| formula | symmetry | functional | result |
|---|---|---|---|
| Ag5Zn2 | C2/c, #15 | DFT-r2SCAN | spectral width of the indefinite-permittivity range 0.00 eV; average interband ε₂ between 800 and 2500 nm 38 |
| Ti2SbS6 | C2/m, #12 | r2SCAN+rVV10 | interband contribution to ε_2 at 0.5 eV 5.3; interband contribution to ε_2 at 0.75 eV 14; interband contribution to ε_2 at 1 eV 7.9; interband contribution to ε_2 at 1.25 eV 7.1; interband contribution to ε_2 at 1.5 eV 7.2; interband contribution to ε_2 at 2 eV 7.0 |
| MgBi3 | Imm2, #44 | r2SCAN+rVV10 | spectral width of the indefinite-permittivity range 0.00 eV; average interband ε₂ between 800 and 2500 nm 45 |
| C17H16ClN2O2P | P-1, #2 | r2SCAN+rVV10 shifted to the HSE06 gap | index of refraction at 38° to the b-axis for a wavelength of 589 nm 1.71; index of refraction at 589 nm for light polarized 10° from the c-axis 1.76; n(589 nm) at 30° from the a axis 1.98 |
| CaMg8Zn4 | I4/mmm, #139 | DFT-r2SCAN | density of electronic states at ε_F 0.30 per eV per atom |
| Pd5Te | Cmmm, #65 | DFT-r2SCAN | ħω_p (intraband, unscreened) 4.01 eV; lowest bare plasma energy over all polarisations 3.41 eV; plasmonic quality factor −ε_1/ε_2 at 633 nm 0.40; solar absorptance α_s (opaque) 34 %; luminous transmittance T_lum for a 10 nm thin film 22 %; spectral width of the indefinite-permittivity range 0.00 eV |
| Y2Rh6Si | Fm-3m, #225 | DFT-r2SCAN | Drude plasma energy ħΩ_p 4.41 eV; v_F,rms 3.96 ×10⁵ m/s; electrical resistivity times electron MFP 10.7 ×10⁻¹⁶ Ω m² |
| Mn2VGe | Fm-3m, #225 | DFT-r2SCAN | N_3d(E_F) of Mn in states/(eV·Mn atom) 0.21; N_3d(E_F) of V in states/(eV·V atom) 0.35; N_4s(E_F) of Ge in states/(eV·Ge atom) 0.012; N_4p(E_F) of Ge in states/(eV·Ge atom) 0.091 |